Calculated properties

Compound & Symmetry & Case & Method & Remark & Result \\
\hline
TaOsRh2 & P4/mmm & - & DFT (PBEsol) & doubtful: differences from other cells or methods may come from unequal k-meshes, smearings or other settings & C44 222.1 GPa \\
orthorhombic ordered In0.25Ga0.25Al0.5N & Pmm2 & - & GAM & without LO-TO splitting & highest phonon wavenumber at q = 0 (without LO–TO splitting) 668 cm^-1 \\
orthorhombic InAl5PAs5 & Pmm2 & at 8 GPa & N12 & - & theoretical bandgap energy 1.2 eV \\
triclinic SnGe3RuP4 & P1 & - & DFT (PBEsol) & - & mean atomic volume 19 Å^3/atom \\
tetragonal Ba2Al7Sn & P-4m2 & - & PET-OMat-S (machine-learned potential) & - & lowest optical phonon frequency at Γ (imaginary shown as negative) 61.56 cm^-1 \\
Ba2HfZrAu4Ga4 & Imm2 & - & r²SCAN+SOC & doubtful: it includes the strain energy of another functional's geometry & formation energy from the elements -0.7 eV/atom \\
trigonal CuAsS & P-3m1 & - & hybrid DFT (HSE06) & - & DOS within ~0.2 eV of EF 0.206 states/eV per atom \\
tetragonal Pt2CuGa & P4/mmm & - & DFT (PBEsol) & - & formation energy from the elements -0.5 eV/atom \\